First-principles data

NiCr2Te6 (P-31m)
functional: r2SCAN+rVV10
formation enthalpy: -0.30 eV atom⁻¹

CuZnSe2 (copper zinc selenide) (Cm)
functional: r²SCAN
formation enthalpy: -0.48 eV atom⁻¹

Y3ZrAs4 (yttrium zirconium arsenide) (Cmmm)
functional: r²SCAN
formation enthalpy: -1.68 eV atom⁻¹

Hf2I3Br3 (P-62m)
functional: r2SCAN+rVV10
formation enthalpy: -1.24 eV atom⁻¹

C2H12Br4HgN2O (P21/m)
functional: r2SCAN+rVV10
formation enthalpy: -0.51 eV atom⁻¹

In3Sb (indium antimonide) (Pmmm)
functional: r2SCAN+rVV10
formation enthalpy: 0.04 eV atom⁻¹

Ni-Pd-Zn compound NiPd4Zn5 (P4/mmm)
functional: r²SCAN
formation enthalpy: -0.51 eV atom⁻¹

La-Mn-Al compound LaMnAl4 (Pmma)
functional: r²SCAN
formation enthalpy: -0.37 eV atom⁻¹

AgInGa2Cl8 (silver indium gallium chloride) (P-3)
functional: r2SCAN+rVV10
formation enthalpy: -1.24 eV atom⁻¹

Nb2O5 (P1)
functional: r²SCAN
formation enthalpy: -2.88 eV atom⁻¹
experimental value: Nb2O5 (high-temperature form, P2/m): formation enthalpy = -454 kcal/mol (298 K)

La12AgIn3 (P4/mmm)
functional: r²SCAN
formation enthalpy: -0.29 eV atom⁻¹

Mg3Ti2TaN6 (magnesium titanium tantalum nitride) (C2/m)
functional: r²SCAN
formation enthalpy: -1.49 eV atom⁻¹

Y-Mg-Zn compound Y2MgZn16 (R3m)
functional: r²SCAN
formation enthalpy: -0.28 eV atom⁻¹

SrZn4 (Cmcm)
functional: r²SCAN
formation enthalpy: -0.24 eV atom⁻¹

CsLiThSe3 (cesium lithium thorium selenide) (Cmcm)
functional: r2SCAN+rVV10
formation enthalpy: -1.83 eV atom⁻¹

Ni6B2As (Immm)
functional: r²SCAN
formation enthalpy: -0.20 eV atom⁻¹